{"compound": "3C-SiC", "space_group": "F4̄3m", "system": "Mg dopant on a Si site, net magnetization 2 μB (q = 0), 1 μB (q = -1)", "method": "HISS", "remark": "such barriers missed their lab check, and real ones can be far lower", "ΔE_b for e⁻ capture (Marcus), initial charge state 0 [eV]": 0.91, "Marcus-theory energy barrier to hole capture, initial charge -1 [eV]": 0.20}